DFT results

compound	symmetry	case	functional	remark	result
(111)-oriented AuCu3-type YTl3 surface	Pm-3m, #221	5.4 Å thick	r2SCAN	-	E_surf 0.65 J/m²
rhombohedral BaTl2Cr2O8	R-3m, #166	neutral O interstitial, 26 atoms/cell	r2SCANh	doubtful	calculated largest energy gap near the Fermi level 1.909 eV
monoclinic Zr5TaSb2	C2/c, #15	neutral Ta antisite on the Zr site (6-fold site), 32 atoms/cell	HSE12s	-	DOS near EF (about ±0.4 eV) 0.667 states/eV per atom
hexagonal MgSn2	P-62m, #189	-	HSE06	-	DOS near EF (about ±0.4 eV) 0.446 states/eV per atom
orthorhombic MoWTe4	Pmn21, #31	-	OFR2	-	calculated bandgap energy 0.00 eV
trigonal La3BiSe2	P-3m1, #164	Te incorporated on the Se sublattice, 1/8 substitution	r2SCAN+D4	-	DOS near EF (about ±0.4 eV) 0.497 states/eV per atom
hexagonal SrAl2P2	P63/mmc, #194	neutral P vacancy, 40 atoms/cell	HSE06	doubtful	M_tot per cell 0.500 μ_B; maximum site-projected spin moment 0.024 μ_B
(100)-oriented tetragonal Cs2PtF4Cl2 surface	I4/mmm, #139	10.4 Å thick	MGGAC	-	calculated bandgap energy 2.95 eV
orthorhombic Sr8BiSb3O2	Amm2, #38	-	r2SCAN+D4	doubtful: it includes the strain energy of another functional's geometry	mixing energy relative to Sr4Bi2O and Sr4Sb2O in the I4/mmm structure -0.482 meV/atom
Ca2ZnN2	I4/mmm	(100) surface, 3.6 Å film	r2SCAN	-	EA 1.33 eV
cubic Rh7Ni	Fm-3m, #225	Zn incorporated on the Ni sublattice, 1/4 substitution	HSEsol	-	DOS near EF (about ±0.4 eV) 0.749 states/eV per atom; electron spin polarization in an energy window around EF -10.65 %; M_tot per cell 9.314 μ_B; maximum site-projected spin moment 1.337 μ_B
(100)-oriented orthorhombic PbCd4Te5 surface	Imm2, #44	4.6 Å thick	vdW-DF3-opt2	-	calculated minimum direct energy gap 1.929 eV